Simulation summary

With MACE-MPA-0 (machine-learned potential), we obtain for Cd2ZnTe3 (Cmc21, #36) a volume of 34.3 Å³ per atom.